orthorhombic AgZn2AlSe2S2 [Fmm2] by HSE06 hybrid DFT (remark: doubtful: it includes the strain energy of another functional's geometry) -> mixing enthalpy with respect to I-42m AgZn2AlSe4 and I-42m AgZn2AlS4 7.969 meV per atom